Q: What does DFT-HSE06 give for BiPdO₂I in #63?
A: The calculated band gap is 1.8 eV.

Q: What does PBE+U give for FeVMoO₇ in #146?
A: The calculated band gap is 2.2 eV.

Q: What does r2SCAN+rVV10 give for EuBi₂O₄ in #166?
A: The calculated band gap is 0.0 eV.

Task: estimate the DFT-r2SCAN result for PdSnF₈ in #2 (nonmagnetic calculation).
Answer: calculated band gap 2.1 eV

Task: estimate the r2SCAN+rVV10 result for HgNi2Te3 in P-3m1.
Answer: calculated band gap 0.0 eV

Task: estimate the DFT-HSE06 result for Ba₂Pb(BO₃)₂ in #12.
Answer: calculated band gap 3.8 eV

Task: estimate the DFT-HSE06 result for LiRhTe2 in P-3m1.
Answer: calculated band gap 0.0 eV

Task: estimate the DFT-r2SCAN result for Mo2ZnN in P63/mmc.
Answer: calculated band gap 0.0 eV

Task: estimate the DFT-HSE06 result for Ca3PbSe4 in P4/mmm.
Answer: calculated band gap 1.5 eV

Task: estimate the DFT-HSE06 result for Ba₃MgSi₂O₈ in #164.
Answer: calculated band gap 6.6 eV

Task: estimate the DFT-r2SCAN result for Li₄Pd₅O₁₂ in #15.
Answer: calculated band gap 1.0 eV

Q: What does DFT (LDA) give for RhPb₃ in #121?
A: The calculated band gap is 0.0 eV.

Q: What does DFT-HSE06 give for Rb₄TeBr₂ in #139?
A: The calculated band gap is 2.7 eV.

Task: estimate the DFT-PBE result for YCu5S4 in P2/c.
Answer: calculated band gap 1.1 eV

Task: estimate the r2SCAN+U+rVV10 result for MgMnCl₄ in #43.
Answer: calculated band gap 4.6 eV

Task: estimate the HSEsol result for bromine chloride in #63.
Answer: calculated band gap 3.1 eV